Computed values

At the DFT (PBEsol) level, hexagonal ZnCsBr3 [P6_3/mmc] shows a low-frequency dielectric constant of 11.
At the DFT (PBEsol) level, tetragonal YLaP2O8 [I-4m2] shows a low-frequency dielectric constant of 10.
According to DFT (PBEsol), Sc2GaIn3N6 [C2/m] has a low-frequency dielectric constant of 51.
At the DFT (PBE) level, GeSi5 [Imm2] (remark: doubtful) shows a low-frequency dielectric constant of 14.
According to DFT (PBE), K2Al2ZrO6 [R-3m] has a low-frequency dielectric constant of 12.
At the DFT (PBEsol) level, zinc-blende BeSe [F-43m] shows a low-frequency dielectric constant of 8.
According to DFT (PBEsol), monoclinic GaAl3O6 [Pm] has a low-frequency dielectric constant of 13.
According to DFT (PBEsol), monoclinic TiGeN2O [Cc] has a low-frequency dielectric constant of 9.
At the DFT (PBE) level, tetragonal GaInZnTe4 [I-4] (remark: doubtful) shows a low-frequency dielectric constant of 14.
According to DFT (PBEsol), monoclinic Y2LiNaS4 [C2/m] has a low-frequency dielectric constant of 17.
At the DFT (PBE) level, monoclinic Be4Ca2As3P [Cm] (remark: doubtful) shows a low-frequency dielectric constant of 16.
At the DFT (PBEsol) level, monoclinic Na2KN9 [C2/m] shows a low-frequency dielectric constant of 5.
At the DFT (PBEsol) level, Zn4TeSSe2 [Pm] (remark: doubtful) shows a low-frequency dielectric constant of 10.
At the DFT (PBEsol) level, Cs2TeBr5Cl [I4mm] shows a low-frequency dielectric constant of 9.
At the DFT (PBEsol) level, rutile hafnium oxide [P4_2/mnm] shows a low-frequency dielectric constant of 26. Experiment gives HfO2 (phase not stated) a static permittivity of 24.
According to DFT (PBEsol), rhombohedral AlScY2O6 [R3] has a low-frequency dielectric constant of 18.